InGaZnO4 [P2/m], W_In-F_i, Ga and Zn ordered in rows, charge +1, spin 1/2, on the In site with 6 O at a mean 2.19 Å, about Cs symmetry, nucleus: In with 6 O at 2.12 to 2.32 Å, 3.32 Å from the atom with the most spin, mean of 2 alike by PBEsol on HSE06 geometries (remark: sensitive to the k-mesh; rough, as it's sensitive to the k-mesh; the isotropic part lacks core polarization) -> ¹¹⁵In isotropic hyperfine constant 3.18 MHz, anisotropic ¹¹⁵In hyperfine interaction constant b (A∥ = a + 2b) 0.42 MHz
monoclinic HfO2(010) between TiN(001) electrodes, O atom (bonded to 1 Al at 1.84 Å and 2 Hf at 2.07 to 2.19 Å; bonded to the added Al; 2.2 Å into the monoclinic HfO2(010) from the electrode's outer plane) at Al on Ti's site (0.4 Å outside the electrode's outer plane) in a stack by r2SCAN ΔSCF (remark: atoms' shifts narrowly missed their lab check; one small model of the interface; the stack has a lower, rebuilt form; the shift's zero is unsure by a few tenths of an eV) -> O 1s BE shift (zero at the mean line of defect-free monoclinic HfO2(010), 3–5.5 Å from the metal) -0.62 eV
oxygen-vacancy–hydrogen complex near the interface of o-HfO2(100) grown on a-SiO2, orthorhombic HfO2 side, distance to interface 1 = 0.7 Å by HISS (remark: one site in one model; the defect moves or rebonds away from this site; the passivant doesn't stay bonded at the defect; its depth differs with its charge; not checked against measurements) -> passivation energy ΔE_pass relative to gas-phase H2 (negative = exothermic), EF at midgap of orthorhombic HfO2 -0.58 eV
Si, In_Si-Zn_Si, most stable geometry for each charge state by HSE06 -> lowest eigenvalue of the elastic dipole tensor in charge state -1, with the Fermi level at the VBM (positive for lattice expansion) -1.6 eV, elastic dipole tensor, middle principal component, q = -1, EF at VBM, positive if the defect expands the lattice 13.7 eV, largest principal value of the elastic dipole tensor in charge state -1 with the Fermi level at the VBM (positive for lattice expansion) 13.7 eV
the reaction ZrF4* → ZrF3* + F* on Si-terminated ZrSi2(021) (axes c < a < b) by r2SCAN+rVV10//rev-vdW-DF2 (remark: this method puts whole depositions too far uphill) -> ΔE_rxn (species adsorbed separately) -0.24 eV
amorphous Ga2O3, Ga atom (bonded to 4 O; 3.40 Å from the defect) at an O vacancy holding one H (charge +1; as H on metal; the missing O was bonded to 3 Ga; nearest metals Ga at 1.9 Å, Ga at 2.2 Å, Ga at 2.6 Å, Ga at 2.7 Å and Ga at 2.9 Å) by r2SCAN (remark: not checked against measurements; a learned potential made the glass; without the cell's charged background, about 0.2 eV higher per unit of positive charge; with the core hole its sign may differ) -> Ga 1s XPS binding energy shift (initial-state approximation) referenced to the mean of all Ga sites in the defect-free film 0.18 eV, change in the atom's initial-state Ga 1s binding energy on introducing the defect 0.07 eV
β-Si3N4(0001) covered with NH2 (6.0 nm⁻²) and NH (6.0 nm⁻²), band of the Si-N stretch of NH2 bonded to Hf and Si (mixed with the motion of the slab's own bonds; 5 modes per cell) at the reacting site before the step N-HfCl3* + NH3 → N-HfCl2(NH2)* + HCl (earlier: HfCl4 binds at N-H and loses Cl as HCl), cell area 1.5 nm² by r2SCAN+rVV10 (remark: such values missed their lab check in r2SCAN+rVV10) -> ν̃_harm of the band's lowest-wavenumber component 770 1/cm, upper end of the band's harmonic frequency range 841 1/cm, band position in the harmonic approximation with the electric vector perpendicular to the surface 830 1/cm, harmonic wavenumber for an electric field parallel to the surface 784 1/cm
amorphous 3:1:1 indium-gallium-zinc oxide, 13 O atoms (those within 4 Å of the defect) at an O vacancy (charge +2; the missing O was bonded to 1 In and 2 Ga; nearest metals Ga at 2.1 Å, Ga at 2.2 Å, In at 2.8 Å, In at 3.4 Å and In at 3.5 Å) by r2SCAN (remark: not checked against measurements; a learned potential made the glass; without the cell's charged background, about 0.2 eV higher per unit of positive charge) -> average initial-state O 1s BE shift vs. the same atoms in the defect-free cell 0.27 eV
gold (100) surface, bare before adsorption, with 11.9 × 10¹⁴ I atoms/cm² adsorbed, removal of one surface atom as AuI3(g), 1.34 nm² surface cell by r2SCAN+rVV10 (remark: not checked against measurements; a lower structure may exist; a rebuilt layer, which a real surface needn't reach; an upper bound) -> removal energy of the most easily removed site found, with surface species providing any ligands 2.41 eV
Si vacancy near the interface in a HfO2/SiO2/Si(110) stack, 2.7 Å into the Si from interface 4, the lower (110) face of Si against SiO2, at a site bonded to 4 Si by HSE06 (remark: one site in one model; one charge is only metastable; a nearby site is lower; a lower state of another sort isn't counted; not converged with the cell's size; this method missed its lab check) -> defect level (+2/+1) above EV of silicon -0.01 eV, depth of the (+2/+1) transition level below the Si conduction band edge 1.14 eV, thermodynamic charge-state transition energy (+2/+1) measured from the valence band top of amorphous HfO2 2.57 eV, (+2/+1) charge transition level below the CBM of amorphous HfO2 2.99 eV, thermodynamic charge-state transition energy (+2/+1) measured from the valence band top of amorphous SiO2 3.57 eV, (+2/+1) charge transition level below the CBM of amorphous SiO2 3.90 eV
tetragonal SrTiO3 [I4/mcm], point defect V_Ti, total magnetization (μB): 1 for q = -1, 0 for q = -2, metastable minimum for q = -1 by HISS (remark: one charge is never the lowest (negative U); depends on the cell's size; the host itself traps this carrier about as well; may include a distortion of the host itself; this method missed its lab check) -> charge-state transition level (-/2-) referenced to the VBM 0.95 eV, charge-state transition level (-/2-) under the CBM 3.11 eV
MgAl2O4 [Fd-3m], spinel lattice, stretched along [110], with transverse and shear stresses relaxed by RPBE -> true stress σ at a tensile strain of 15% 21.8 GPa
MoC [P-6m2], interstitial platinum (Pt_i) diffusion by r2SCAN -> QTAIM charge of Pt in the ground-state configuration -0.63 e, μ(Pt) in the lowest-energy state 0 μ_B, defect relaxation volume in the ground state 21.2 Å^3, minimum Pt-C distance in the ground state 2.01 Å, minimum Pt-Mo distance in the ground state 2.36 Å
gas-phase dissociation SeMe(NHtBu) → SeMe + NHtBu by r2SCAN-D4//ωB97X-D3(BJ) (remark: not checked against measurements) -> 0 K bond dissociation energy 2.11 eV
t-phase ZrO2 (P42/nmc) with 6.25% Eu (cation-site basis) and 1.56% compensating O vacancies (O-site basis), unstressed, disorder represented by a single Zr30Eu2O63 quasirandom cell by r2SCAN+rVV10 -> effective coordination number of europium 7.8, average length of bonds to Eu 2.352 Å, effective coordination number of zirconium 6.7, average length of bonds to Zr 2.158 Å, effective coordination number of oxygen 3.4, average length of bonds to O 2.168 Å
reaction Rh(EtCp)(cod)* → Rh(cyclo[CCH2CH2CHCHCH2CH2CH])(EtCp)* + H* on Rh(100), cod: 1,5-cyclooctadiene by RPBE//rev-vdW-DF2 (remark: the path may rise further; only an estimate, as no saddle converged; further bonds break past the saddle) -> ETS relative to the gas-phase reactant 0.19 eV
amorphous GeSe, reaction Ge-Ge + HCl → Ge-Cl + H-Ge of one molecule with one Ge-Ge bond, at one 2.6 Å bond picked for a low transition state, with the attacked Ge bonded to 3 Se and 1 Ge, and the leaving Ge to 2 Se and 1 Ge at angles of 92° and 93° to the bond, with the molecule beside it, before it reacts by r2SCAN+rVV10 (remark: a learned potential made the glass) -> interatomic distance between the attacked and leaving germanium atoms 2.61 Å, distance between the attacked Ge and the Cl of the molecule 3.49 Å, Cl–H distance (Cl from the molecule, H the transferred atom) 1.39 Å, d(Ge_leaving–H_transferred) 3.15 Å
Co(CO)3(NO)* → Co(CO)2(NO)* + CO* on the (110) face of CoAl, Al/Co-terminated, with 3.3 C2H5 nm⁻² preadsorbed, surface cell area 0.91 nm² by optB88-vdW//rev-vdW-DF2 (remark: the same calculation in rev-vdW-DF2 missed its lab check on clean surfaces' barriers; the saddle has no imaginary mode on a rigid slab; further bonds break past the saddle) -> forward barrier Ea,fwd, referenced to the adsorbed reactant 0.14 eV, ETS relative to the gas-phase reactant -3.14 eV
O dangling bond attached through one Ge back-bond near the GeO2/Ge(111) interface, 5.3 Å into a-GeO2 from interface 2, EF = E_VBM(Ge), H2 molecule reference by HSE06 (remark: one site in one model; not checked against measurements) -> E^f (q = 0), H-passivated site as reference 3.14 eV, E^f (q = -1), H-passivated site as reference 2.54 eV
fivefold-coordinated site on the α-AlF3 (01-12) surface, ligand transfer F* + SiCl4 → Cl* + SiFCl3, which hands Cl to a top Al atom (originally bonded to 5 F), 1.92 nm² surface cell by HSE06-D3(BJ)//r2SCAN+rVV10 (remark: not checked against measurements; the ligand ends on another atom) -> reaction energy from the strongest-bound state located to the separated products 1.08 eV
Nb2N [P-31m], point defect Ga_N, most stable of the symmetry-inequivalent sites, chemical-potential limits from the pure elements or the onset of spontaneous vacancies, other compounds neglected by r2SCAN (remark: not checked against measurements) -> Ga impurity formation energy in the Nb-rich limit, referenced to bulk Ga 2.69 eV, Ga impurity formation energy in the N-rich limit, referenced to bulk Ga 5.85 eV
t-phase HfO2 (P42/nmc) with 6.25% Y (cation-site basis) and 1.56% compensating O vacancies (O-site basis), -1% biaxial strain relative to the polar phase's (001) plane, lowest-energy orientation for this phase, one Hf30Y2O63 SQS cell by HSE06 on r2SCAN+rVV10 geometries (remark: not checked against measurements) -> theoretical bandgap energy (counting any defect levels) 6.04 eV
magnesium and zirconium co-doped zinc blende Al0.75Sc0.25N, 2.08 at.% Mg and 2.08 at.% Zr on the cation sublattice, unstressed, disorder represented by a single Al34Sc12ZrMgN48 quasirandom cell by r2SCAN+rVV10 (remark: not checked against measurements) -> cell parameter a 4.509 Å
(10-10) surface of GaN with one NH2 group bonded to each outermost gallium and one hydrogen atom to each outermost nitrogen, band of the rock of NH2 bonded to Ga (one mode per cell) at the reacting site after the step N-H* + SiMe3(NMe2) → N-SiMe3* + HNMe2, cell area 1.0 nm² by PBEsol (remark: not checked against measurements; another conformer than in r2SCAN+rVV10; the product may have lower forms; rough, from few k-points) -> IR intensity per cell summed over both in-plane directions 70 km/mol